| Formula | Symmetry | Theory | Remark | Electron effective mass [m_e] |
|---|---|---|---|---|
| Ge2Si | P3m1 | LAK | doubtful: the k-points may have missed a band edge, or a crossing of bands | 0.32 |
| K2CO3 | P63/mmc | mBJ | - | 0.68 |